Calculated properties

crystal  system  method  remark  result
Fm-3m ErSb(100) on F-43m LiAlSi(110)  -  r²SCAN+rVV10 with HSE06 band edges  this method failed a lab check: a barrier's change between two metals on one substrate; 4f levels left out  n-type Schottky barrier 0.29 eV; p-type Schottky barrier 0.17 eV
crystalline MoTa on top of a-HfSiO4, interfacial oxygen 7 nm⁻²  -  DFT-r2SCAN  a learned potential made the glass  metal work function after separation from the dielectric 5.000 eV; unrelaxed Wad 1.313 J/m^2
tetragonal InGaP2(112) [zincblende (110)]/tetragonal CdSiAs2(110) interface, fit 3  -  r²SCAN+rVV10  not checked against measurements  hole barrier from InGaP2 into CdSiAs2 -0.16 eV; electron barrier from CdSiAs2 into InGaP2 0.11 eV
monoclinic Al2O3(100)/orthorhombic KAuO2(010) interface  -  r²SCAN+rVV10 with HSE06 band edges  -  hole barrier from Al2O3 into KAuO2 -3.34 eV; electron barrier from KAuO2 into Al2O3 0.40 eV
Ba(110) on top of B-terminated aluminium diboride-type ScB2(11−21)  -  r²SCAN+rVV10  -  W_sep 2.39 J/m^2; work of adhesion Wad (at most 2γ_metal) 0.80 J/m^2; contact angle θ 0 deg; interfacial distance 1.86 Å
film of CuGa2 on AlN(000-1)  -  r²SCAN with HSE06 band edges  this method failed its lab check  n-type Schottky barrier 1.82 eV; p-type Schottky barrier 3.79 eV
Ti3Ni on top of a-ZrO2  -  r²SCAN with HSE06 band edges  a learned potential made the glass; doubtful  p-type Schottky barrier 4.22 eV
body-centered cubic Mo(110)/cubic ZrO2(111) stack  -  r²SCAN+rVV10 with HSE06 band edges  this method failed a lab check: a barrier's change between two metals on one substrate  n-type Schottky barrier 1.24 eV; p-type Schottky barrier 3.75 eV
fcc Ni(100)/orthorhombic MoO3(100) stack  -  r²SCAN+rVV10 with HSE06 band edges  this method failed a lab check: a barrier's change between two metals on one substrate  n-type Schottky barrier 0.23 eV; p-type Schottky barrier 2.97 eV
a-Ga0.8Zr0.2O1.6 deposited on GaN  -  r²SCAN with hybrid band edges  a learned potential made the glass  hole barrier from GaN into Ga0.8Zr0.2O1.6 1.277 eV
Ni2Ga3 on AlN(000-1)  -  r²SCAN with HSE06 band edges  this method failed its lab check  n-type Schottky barrier 2.60 eV; p-type Schottky barrier 3.00 eV
Al0.125Ga0.875As0.5625P0.4375/Sn0.03125Ge0.96875 heterojunction, (110) orientation, at the in-plane lattice constant of Ge  -  HSE06 + spin-orbit coupling  -  hole barrier from Al0.125Ga0.875As0.5625P0.4375 into Sn0.03125Ge0.96875 -0.883 eV; calculated energy gap of Al0.125Ga0.875As0.5625P0.4375 1.731 eV; calculated energy gap of Sn0.03125Ge0.96875 0.579 eV
tetragonal PbTiO3(100)/tetragonal BaWO4(001) interface  -  r²SCAN+rVV10 with HSE06 band edges  -  hole barrier from PbTiO3 into BaWO4 2.43 eV; electron barrier from BaWO4 into PbTiO3 -0.93 eV
F-43m BN(110) on F-43m YPtSb(110)  -  r²SCAN+rVV10 with HSE06 band edges  -  hole barrier from BN into YPtSb -3.37 eV; electron barrier from YPtSb into BN 1.78 eV
SrZrO3/PbZr0.75Ti0.25O3 on PbZr0.75Ti0.25O3(001)  -  a dielectric-dependent hybrid + spin-orbit coupling  this method failed a lab check: barrier for electrons  electron barrier from SrZrO3 into PbZr0.75Ti0.25O3 -1.393 eV
h-BN monolayer in contact with RuAl(110)  -  r²SCAN+rVV10 with HSE06 band edges  -  n-type Schottky barrier 2.991 eV; p-type Schottky barrier 2.63 eV
cubic HfN(100)/rhombohedral NaYS2(10-11)  -  r²SCAN+rVV10  this method failed a lab check: work of separation  W_sep 0.84 J/m^2
hexagonal LiPd(0001)/α-GaF3(0001)  -  r²SCAN+rVV10  this method failed a lab check: work of separation  W_sep 2.93 J/m^2
Cu3Au-type NbIr3(100)/tetragonal SrS2(001)  -  r²SCAN+rVV10  this method failed a lab check: work of separation  W_sep 3.51 J/m^2
Ta(110) on top of Al-terminated 211 MAX-type Ti2AlN(0001)  -  r²SCAN+rVV10  -  W_sep 4.07 J/m^2; work of adhesion Wad (at most 2γ_metal) 4.07 J/m^2; contact angle θ 65 deg; interfacial distance 2.24 Å
film of Zr2Rh on SiGe(001)  -  DFT-r2SCAN  -  interfacial energy per unit area (γ_int) -0.52 J/m^2
B impurity on the Si site at the interface between C54-phase TiSi2(311) and Si(111)  1.3 × 10¹⁴ atoms per square centimeter  DFT-r2SCAN  another sort of site lies lower; a nearly equal site gives another shift; the contact is strongly strained; a lone dopant may differ; an idealized interface; this method failed its lab check  interstitial site energy in the bulk-like region of C54-TiSi2 with respect to the main interface site 0.16 eV
bilayer with W0.75Mo0.25S2 on top of ZrSSe  -  HSE06 with r²SCAN's spin-orbit shift  -  calculated energy gap of ZrSSe 1.376 eV; calculated energy gap of W0.75Mo0.25S2 2.048 eV
amorphous Ta2O5 on GaN  -  dielectric-dependent PBE0  a learned potential made the glass  calculated band-gap energy of the gate insulator 5.679 eV